DFT results

Formula & System & Theory & d(Ti–N) for the bond to the leaving group [Å] & Magnitude of the imaginary vibrational frequency [1/cm] \\
\hline
second transition state in the aqueous cleavage of the Ti-N bond of Ti(NH2)3-NHTi(NH2)3 (a cluster model of a nitrogen-rich nitride of Ti) by HF2⁻ & 3 further explicit waters, etchant at 1 mol/L, a path on which the metal first binds the new group; at this point: Ti-N breaks & B3LYP-D4/C-PCM & 3.327 & 46 \\
second transition state in the aqueous cleavage of the Ti-N bond of Ti(OH)3-NH2 (a cluster model of the oxidised surface of a nitride of Ti) by HCl & 3 further explicit waters, etchant at 1 mol/L, its parts already together, a path on which the metal first binds the new group; at this point: 2 H transfers & B3LYP-D4/C-PCM & 1.992 & 772 \\